Compound & Space group & System & Method & Remark & Result \\
\hline
gas-phase dissociative ionization e⁻ + AlCl2(Me-amd) → AlCl(Me-amd) + Cl⁺ + 2 e⁻ & - & Me-amd: N,N'-dimethylacetamidinato & r2SCAN-D4//ωB97X-D3(BJ) & not checked against measurements & thermochemical threshold energy at 0 K 18.27 eV \\
purple plague (gold dialuminide) & Fm-3m & (111)-oriented single crystal, current direction [10-1], completely diffuse boundary scattering at the surfaces & r2SCAN + a Boltzmann size-effect model & not checked against measurements; its bulk resistivity comes from a calculation that missed its lab check & square-wire resistivity at 295 K (5 nm wide) 28.7 μΩ cm; square-wire resistivity at 295 K (10 nm wide) 17.2 μΩ cm; square-wire resistivity at 295 K (20 nm wide) 11.3 μΩ cm \\
the gas-phase dissociative electron attachment e⁻ + GeOCl2 → GeOCl + Cl⁻ & - & - & ωB97M-V//ωB97X-D3(BJ) & not checked against measurements & thermochemical threshold energy at 0 K -0.31 eV \\
bare ruthenium(0001) & - & reaction C4H9S* + NH3 → BuSH + NH2* at a full inhibitor layer of butanethiol (bound by BuSH → C4H9S* + ½ H2; 5.7 per nm²), supercell area of 1.57 nm² & r2SCAN+rVV10 & this method missed its lab check on layers' densities and losses; a higher saddle may lie on the way & transition-state energy (relative to the separated reactants) 1.25 eV \\
the gas-phase reaction HfCp2Cl2 + cyclo[NHSiH2NHSiH2] → Hf(cyclo[NSiH2NHSiH2])CpCl2 + CpH & - & second reactant: a molecular model of a silazane ring of two Si; surface modeled: silicon nitride & ωB97X-D3(BJ) & - & Hf-N distance (new bond in the first product) 2.00 Å; Hf-N Mayer bond order (new bond in the first product) 1.07; Hirshfeld charge on the Hf in the first product 0.61 e; H-C distance (new bond in the second product) 1.11 Å; H-C Mayer bond order (new bond in the second product) 0.92 \\
W(110) whose terrace holds 3.5 I atoms per nm² & - & etch step *WI3 + *I → WI4(g) (the W is an adatom, and takes I from the terrace), cell area 1.13 nm² & rev-vdW-DF2//r2SCAN+rVV10 & not checked against measurements; other bonds change too; the open-shell product is less sure & reaction energy (to the separated products) 6.66 eV; desorption energy of the gaseous product 6.40 eV \\
wet-etch step in which H$_2$SO$_4$ in water breaks the Ge-O bond of Ge(OH)$_3$-OSiH$_3$ (cluster model of the oxide formed on SiGe) & - & reactants plus 3 explicit H2O, preformed etchant complex conc. 1 M, associative mechanism, alt. to lowest path found & ωB97M-V/SMD//B3LYP-D4 & this method missed its lab check; rough, as a constrained structure stands in for a saddle & Gibbs energy barrier at 25 °C (largest rise from the reactants or any minimum reached first) 41.4 kJ/mol \\
the second intermediate in the aqueous cleavage of the Si-Ge bond of Si(GeH3)2F-GeH3 (a cluster model of SiGe) by F⁻ & - & 3 further explicit waters, etchant at 1 mol/L, associative path; at this point: with the bond broken and a new group on the center & B3LYP-D4/C-PCM & - & Si-Ge distance (bond to the leaving group) 4.226 Å \\
SiMe2Cl2 adsorbed on hydroxylated monoclinic ZrO2(-111), with 4.5 bridging OH per nm² & - & coverage 0.75 per nm², reacted: split into SiC2H6Cl (on O) and Cl (on Zr), 1 Si-Cl bond opened & r2SCAN+rVV10 & not checked against measurements; other products may be lower & reactive adsorption energy from the gas (negative if exothermic) -2.07 eV \\
clean Si(001)-(2×1) with a top layer of Sb & - & reaction Sn (adatom) + Sb (top layer) → Sn (top layer) + Sb (adatom) (an adatom's exchange into the top layer), surface supercell of 2.36 nm² & r2SCAN+rVV10 & not checked against measurements; the path was followed in a higher electronic state & reaction energy 0.59 eV \\
corundum (aluminium oxide) & - & point defect Co$_{\mathrm{i}}$, charge +3, atom: Al with 6 O at 1.81 to 1.97 Å and 1 Co at 2.26 Å, 2.3 Å from the defect & r2SCAN meta-GGA & - & Bader charge of Al (ground state) 2.50 e; change in the Bader charge of Al (from the perfect crystal) -0.01 e \\
gaseous AsI2 & - & name: arsenic diiodide & CCSD(T)//ωB97X-D3(BJ) & not checked against measurements; a ground state's spin is unsure; probably a little low, as the bonds to iodine come out too short & anion vertical detachment energy 2.10 eV \\
4H-SiC(0001) slab with one OH adsorbed on every first-layer Si atom & - & band of the O-H stretch of hydrogen-bonded OH bonded to Si (3 modes per cell) at the reacting site before the step O-H* + SiMe3(NMe2) → O-SiMe3* + HNMe2, simulation cell of 1.0 nm² & GGA-PBEsol & an idealized termination & harmonic wavenumber (intensity-weighted mean) 3466 cm-1 \\
ZnF2(110) & - & reaction Zn* + 2 F* + HI(g) → Zn vacancy + ZnFI(g) + HF(g) at a top Zn atom (originally bonded to 5 F), 1.65 nm² cell & HSE06-D3(BJ)//r2SCAN+rVV10 & r2SCAN+rVV10 missed its lab check on which materials etch & overall reaction energy per atom removed 2.55 eV \\
gas-phase dissociative electron attachment e⁻ + GaCp → Ga⁻ + Cp & - & - & r2SCAN-D4//ωB97X-D3(BJ) & not checked against measurements; an atom's spin-orbit lowering may be too small & thermochemical threshold energy at 0 K 3.16 eV \\
amorphous InGaZnO4 of low density (4.75 g/cm³) & - & In atom (bonded to 6 O; to 5 O without the defect; 3.97 Å from the defect) at an O vacancy (charge +2; the missing O was bonded to 3 In; nearest metals In at 2.4 Å, In at 2.6 Å, In at 2.9 Å, Zn at 3.1 Å and In at 4.0 Å) & r2SCAN meta-GGA & not checked against measurements; a learned potential made the glass; without the cell's charged background, about 0.2 eV higher per unit of positive charge; with the core hole its sign may differ & initial-state In 1s binding-energy shift (relative to its element's mean in the defect-free film) -0.10 eV; initial-state In 1s binding-energy shift (relative to the same atom without the defect) -0.02 eV \\
amorphous phase of In-Ga-Zn-O with 2:3:1 cation stoichiometry & - & O atom (neighbours Ga at 1.81 Å (which has 3 O), Ga at 1.87 Å (4 O), In at 2.25 Å (5 O); 2.86 Å from the defect) at an O vacancy (charge +1; the missing O was bonded to 2 Ga and 1 Zn; nearest metals Ga at 1.8 Å, Ga at 1.8 Å, Zn at 2.7 Å, Ga at 3.5 Å and Zn at 3.5 Å) & LAK on r2SCAN geometries & a learned potential made the glass; this form is never the stable one in HSE06 & net s spin on the atom (in its PAW sphere) 0.003 electrons; net p spin on the atom (in its PAW sphere) 0.068 electrons \\
*MoCl$_5$ → *MoCl$_4$ + *Cl on NH*-precovered Mo(110), 10.7 NH* nm⁻² & - & A = 1.12 nm² & rev-vdW-DF2 & the barrier may be too high, as the path starts above the reactants' lowest state; the layer rearranges into a higher form than its reference, and a lower one may exist & Mo-Cl distance in the transition state (breaking bond) 2.69 Å; magnitude of the transition state's imaginary frequency (rigid slab) 52 cm-1; net Bader charge on the adsorbate in the transition state -1.51 e; zero-point correction to the forward barrier -0.01 eV \\
amorphous Ga2O3 & - & Ga atom (bonded to 5 O at 1.90 to 1.97 Å), defect-free, quenched sample 4 & HSE06 on r2SCAN geometries & such values missed their lab check; a learned potential made the glass & quadrupole coupling C_Q of ⁷¹Ga -15.2 MHz \\
OH-terminated a-SiO$_2$, 4.1 OH/nm² & - & etch step (*O)SiF3 + HF(g) → *OH + SiF4(g) (HF breaking the last Si-O back bond, with a neighbouring group of the surface as the proton's relay; once the site has reacted with 2 HF), Si site, starting bonds (Å): F 1.56, F 1.57, F 1.57, O 1.60, cell 1.45 nm² & transition-state theory on ωB97M-V//r2SCAN+rVV10 & r2SCAN+rVV10 missed its lab check on barriers; a lower path may exist; one patch of a glass that a learned potential made; one site of one small amorphous model; the surface is metastable, as it has a lower form & log10 of the rate of crossing the barrier in s⁻¹ (from the gas at 1 Torr, per free site, 25 °C) -3.7; log10 of the rate of crossing the barrier in s⁻¹ (from the gas at 1 Torr, per free site, 250 °C) -1.6; log10 of the rate of crossing the barrier in s⁻¹ (from the gas at 1 Torr, per free site, 600 °C) -0.4; log10 of the rate constant of crossing the barrier in s⁻¹ (from the adsorbed state, 25 °C) -2.8; log10 of the rate constant of crossing the barrier in s⁻¹ (from the adsorbed state, 250 °C) 3.3; log10 of the rate constant of crossing the barrier in s⁻¹ (from the adsorbed state, 600 °C) 6.4 \\
Ti2InC & P63/mmc & r2SCAN structure & r2SCAN meta-GGA & - & ballistic conductance per area (across the (0001) plane) 0.142 ×10¹⁵ S/m²; ballistic conductance per area (across the (10-10) plane) 0.465 ×10¹⁵ S/m²; ballistic conductance per area (across the (11-20) plane) 0.436 ×10¹⁵ S/m²; ballistic conductance per area (across the (10-11) plane) 0.460 ×10¹⁵ S/m² \\
CHNH$_2$* → CNH$_2$* + H* on the Si-terminated CoSi$_2$(111) surface & - & - & RPBE//rev-vdW-DF2 & - & activation barrier from the adsorbed reactant 0.84 eV \\
β-trisilicon tetranitride & - & point defect Ta$_{\mathrm{i}}$, charge +3, spin 1, about S6 symmetry, nucleus: Ta with 6 N at 2.34 Å, part of the defect and with the most spin & DD-PBE0 on HSE06 geometries & - & net spin on the atom (in its Voronoi cell) 1.551 electrons \\
wurtzite GaN with Dy on 8.33% of the cation sites & - & stress-free, one quasi-random Ga44Dy4N48 cell & r2SCAN+rVV10 & - & volume per cation site 23.57 Å³; c/a ratio 1.614; mean internal parameter u 0.3792 \\